Calculated properties

InMe3 adsorbed on α-cristobalite SiO2(101) with 4.9 single silanols per nm², not dissociated, surface concentration 0.61E14 cm-2 / RPBE-D3//r2SCAN+rVV10 (remark: the same calculation in r2SCAN+rVV10 missed its lab check) / energy of adsorption, negative when adsorption is favorable: -0.62 eV
bond scission of adsorbed HCOOH that gives HCOO* and H* on ruthenium (0001) / RPBE//rev-vdW-DF2 / intrinsic activation energy of the surface step, from the adsorbed reactant: 0.39 eV / E_a,app (from the gas-phase reactant): 0.20 eV
low-density amorphous structure of InGaZnO4 at 4.75 grams per cubic centimetre, In atom (bonded to 5 O at 2.05 to 2.29 Å), quenched, defect-free, sample ID 6 / HSE06 on r2SCAN geometries (remark: such values missed their lab check, which had only other elements; a learned potential made the glass) / ¹¹⁵In quadrupolar coupling constant C_Q: 268 MHz